DFT results

RhVS3 (R-3)
functional: r2SCAN+rVV10
crystal density: 5.02 g cm⁻³
formation energy with respect to competing phases: 38 meV per atom
crystal binding energy relative to isolated atoms: 4.91 eV/atom